Calculated properties

[a mean-field microkinetic model on r2SCAN+rVV10//rev-vdW-DF2 (worse than guessing on published processes)] iridium thermal ALD on the Ir(111) surface by alternating IrF6 and N2H4 pulses, doses: 10 Pa for 2 s then 100 Pa for 10 s, with 5 s purges (remark: this model missed its lab check; no growth of Ir; that may be false, as this functional puts deposition too far uphill): net Ir growth per cycle (100 °C) = 0.00 atoms/nm², net Ir growth per cycle (200 °C) = 0.00 atoms/nm², net Ir growth per cycle (300 °C) = 0.00 atoms/nm², net Ir growth per cycle (400 °C) = 0.00 atoms/nm²